Calculated properties

| compound | space group | system | method | remark | binding energy of the complex (positive if association is favoured) [eV] |
|---|---|---|---|---|---|
| molybdenum (Mo) | Im-3m | pair of substitutional tantalum (replacing molybdenum) and interstitial hydrogen atoms, 3.62 Å pair in a 108-site cell, 1 host atom common to both first shells, H–Mo coordination number 4 | r2SCAN | not checked against measurements | 0.020 |
| copper (Cu) | Fm-3m | pair of substitutional cobalt (replacing copper) and interstitial nitrogen atoms, 4.03 Å pair in a 108-site cell, 1 host atom common to both first shells, N–Cu coordination number 6 | PBEsol on rescaled r²SCAN geometries | not checked against measurements | 0.015 |